{"formula": "F/InP(110) with 2.7 F atoms nm⁻² adsorbed on the originally clean surface", "case": "reaction F(g) → F(surface), A = 1.47 nm² per surface cell", "xc": "rev-vdW-DF2//r2SCAN+rVV10", "remark": "r2SCAN+rVV10 missed its lab check on metals; a rebuilt layer, which a real surface needn't reach", "mean reaction energy (from zero up to this coverage) [eV]": -4.52}
{"formula": "clean TiN(100)", "case": "reaction MoO2Cl* → MoO2* + Cl* (further dissociation; following MoO2Cl2 → MoO2Cl* + Cl*; the grafted Mo is bonded to one N and one Ti of the surface), lateral cell area of 1.16 nm²", "xc": "RPBE//r2SCAN+rVV10", "remark": "not checked against measurements; other bonds change too", "reaction energy [eV]": 0.90}
{"formula": "monoclinic hafnia", "case": "Nb-on-Hf substitution, charge -1, spin 1, about C1 symmetry, nucleus: Nb with 7 O at 2.11 to 2.28 Å, part of the defect and with the most spin", "xc": "DFT-HSE06", "remark": "transition-metal guests' couplings missed their lab check; the orbital term is left out, and may be large", "axial ⁹³Nb hyperfine coupling b (A∥ = a + 2b) [MHz]": 25.8}
{"formula": "reaction Ru(cyclo[CH2CHCHCHCHCH])(C6H6)* → Ru(C6H6)* + cyclo[CH2CHCHCHCHCH]* on Ru/Si-terminated CsCl-type RuSi(110)", "xc": "optB88-vdW//rev-vdW-DF2", "remark": "this method puts whole depositions too far uphill", "reaction energy (each species adsorbed separately) [eV]": -1.30}
{"formula": "a-In-Zn-O (cation ratio In:Zn = 5:1)", "case": "In atom (bonded to 6 O; 3.56 Å from the defect) at interstitial H (charge -1; as a hydroxyl; nearest metals In at 2.7 Å, In at 2.8 Å, In at 2.8 Å, In at 2.8 Å and In at 2.9 Å)", "xc": "HSE06 on r2SCAN geometries", "remark": "such values missed their lab check, which had only other elements; a learned potential made the glass; metals trap two of the electrons, and in HSE06 such forms are almost never as stable as charge +1; includes a lasting rearrangement of the glass", "quadrupole coupling C_Q of ¹¹⁵In [MHz]": 283}
{"formula": "underdense amorphous InGaZnO4 of density 4.75 g/cm³", "case": "O atom (bonded to 2 In and 1 Zn; 2.92 Å from the defect) at an O vacancy (charge 0; the missing O was bonded to 2 In, 1 Ga and 1 Zn; nearest metals Zn at 1.8 Å, Ga at 1.9 Å, In at 2.6 Å, In at 2.6 Å and Ga at 3.3 Å)", "xc": "DFT-r2SCAN", "remark": "such values missed their lab check; a learned potential made the glass; the sign means little, as η is near 1", "quadrupole coupling C_Q of ¹⁷O [MHz]": 5.15, "field-gradient asymmetry η": 0.90}
{"formula": "rocksalt magnesium oxide", "case": "Cu-on-Mg substitution", "xc": "DFT-r2SCAN", "Bader charge of the Cu atom (defect charge +2) [e]": 1.43, "Bader charge of the Cu atom (defect charge +1) [e]": 1.38, "Bader charge of the Cu atom (defect charge 0) [e]": 1.14, "Bader charge of the Cu atom (defect charge -1) [e]": 0.62}
{"formula": "Ti(NMe2)4 adsorbed on θ-TaN(0001), with a full layer of NH in the places of the next N", "case": "molecular adsorbate, areal density 1.12 nm⁻²", "xc": "rev-vdW-DF2", "remark": "not checked against measurements; an idealized termination", "adsorption energy (negative if bound) [eV]": -0.75}